Crystal  Symmetry  System  Method  Remark  Relaxation energy in charge state +2, from the equilibrium geometry of charge state +3 [eV]  S (q = +2, from the q = +3 geometry)
monoclinic HfO2  P21/c  interstitial B, net spin 0 μB at charge +3 and 1 μB at charge +2, in a metastable form at charge +3  HISS  one charge is never the lowest (negative U); from an extrapolated curve; such values missed their lab check  1.85  38